r2SCAN with HSE06 band edges gives a Pr<sub>Sr</sub> center in orthorhombic SrZn<sub>2</sub>O<sub>3</sub> (space group Immm, No. 71) (remark: 4f levels left out) an E(+1/0) - E<sub>VBM</sub> of 2.97 eV and an E<sub>CBM</sub> - E(+1/0) of 0.01 eV.
r2SCAN+rVV10 predicts that a (0001)-oriented surface of rhombohedral Zr<sub>2</sub>PSe<sub>2</sub> (space group R-3m, No. 166) (Se termination above Zr) has a specific surface energy of 0.19 J/m².